Na3Sc3Ga2N6 in P-6
functional: HSE06
computed direct band gap: 1.030 eV

Nb2MoO8 in Cmm2, at a pressure of 7.5 GPa
functional: r2SCAN
remark: doubtful: the result may have an error that comes from the set-up or the analysis
hole eff. mass (directional harmonic avg.): 2.386 m_0

HgTcF6 in C2/m, shear strain of +1.12% between the [001] and [010] directions
functional: r2SCAN+D3(BJ)
remark: doubtful: the average over energy may be far from the value at the Fermi level itself, and can even change the other way
density of states N(E) averaged over approximately EF ± 0.2 eV: 1.426 states/eV per atom

Al3Mo2Cu in P4/mmm
functional: HSE06
formation energy from the elements: -0.09 eV atom⁻¹

Zr2Sn3Se10 in C2/m, -1.6% uniaxial deformation along [010]
functional: LDA
computed bandgap: 0.00 eV

Pt2Mg3 in P-3m1
functional: AM05
formation energy from the elements: -0.59 eV atom⁻¹

AuSn in Immm
functional: vdW-DF2
computed bandgap: 0.00 eV
experiment: AuSn (B8_1, P63/mmc): band gap = 0 eV (a metal, no gap)

Ba2PrRuO6 in P4/mmm
functional: PBEsol+DMFT
long-time d-shell moment in the paramagnet (maximum over sites): 2.238 Bohr magnetons
largest instantaneous d-shell magnetic moment: 2.575 Bohr magnetons